Simulation summary

Compound & Case & Functional & min. Ru-Ru bond distance [Å] & Maximum bond distance r_max(Ru–Ru) [Å] & Ru–N bond length to the adsorbate [Å] \\
\hline
Ru(0001), with a quarter layer of O in hcp hollows (2×2) & surface Ru atom (bonded to 9 Ru, and to N of the adsorbate; 1.2 Å below the adsorbate-free surface's top heavy atom) beside intact adsorbed aniline, coverage 0.99 per nm² & r2SCAN+rVV10 & 2.58 & 2.73 & 2.23 \\